Task: estimate the r2SCAN+rVV10 result for Mg2HgZn3O6 (P3m1).
Answer: formation energy from the elements -1.81 eV atom⁻¹